Simulation summary

1. O vacancy near the interface of orthorhombic Hf0.5Zr0.5O2(100) on amorphous SiO2, 3.0 Å into orthorhombic Hf0.5Zr0.5O2 from interface 1, site bonded to 2 Hf + 2 Zr: HSE06 (remark: one site in one model; shallow levels aren't counted; a nearby site is lower; a lower state of another sort isn't counted) q_stable at EF = E_VBM of orthorhombic Hf0.5Zr0.5O2 2 e, q_stable at EF = E_CBM of orthorhombic Hf0.5Zr0.5O2 -2 e